First-principles data

diamond cubic Si (Fd-3m), interstitial Pd, in the growth that favours it most; r²SCAN with HSE06 band edges (remark: further charges may be stable); formation energy ΔE$_f$ with the Fermi level at the center of the bandgap 1.80 eV
scheelite-type calcium selenate, point defect $\mathrm{La_{Ca}}$, host decomposition products as atomic reservoirs; r²SCAN with HSE06 band edges; formation energy ΔE$_f$ with the Fermi level at the center of the bandgap 0.29 eV
α-gallium germanium telluride, point defect $\mathrm{F_{Te}}$, Δμ at the growth limit of lowest defect ΔH$_f$; r²SCAN+rVV10 with HSE06 band edges (remark: further charges may be stable); formation energy ΔE$_f$ with the Fermi level at the center of the bandgap 1.43 eV
tetragonal LaZnSbO (P4/nmm, #129), point defect $\mathrm{Fe_{Zn}}$, Δμ at the growth limit of lowest defect ΔH$_f$; r²SCAN with HSE06 band edges; formation energy ΔE$_f$ with the Fermi level at the center of the bandgap 0.47 eV
monoclinic Bi$_2$O$_2$(SO$_4$) (C2/c, #15), point defect $\mathrm{O_{i}}$, Δμ at the growth limit of lowest defect ΔH$_f$; r²SCAN with HSE06 band edges; formation energy ΔE$_f$ with the Fermi level at the center of the bandgap 2.03 eV
tetragonal BaSr$_2$AlO$_4$F (I4/mcm, #140), point defect $\mathrm{Mg_{Al}}$, Δμ at the growth limit of lowest defect ΔH$_f$; r²SCAN with HSE06 band edges (remark: further charges may be stable); formation energy ΔE$_f$ with the Fermi level at the center of the bandgap -0.62 eV
hexagonal Ca$_2$CuZn$_2$P$_3$ (P6$_3$/mmc, #194), point defect $\mathrm{v_{Ca}}$, Δμ at the growth limit of lowest defect ΔH$_f$; r²SCAN with HSE06 band edges (remark: further charges may be stable); formation energy ΔE$_f$ with the Fermi level at the center of the bandgap 0.20 eV
tetragonal GeS$_2$ (germanium disulfide) (I-42d, #122), point defect $\mathrm{Cl_{S}}$, Δμ at the growth limit of lowest defect ΔH$_f$; r²SCAN with HSE06 band edges; formation energy ΔE$_f$ with the Fermi level at the center of the bandgap 1.10 eV